Computed values

r2SCAN predicts that the (001) surface of Y4WN4 (space group P4/nmm) has a work function φ of 2.4 eV.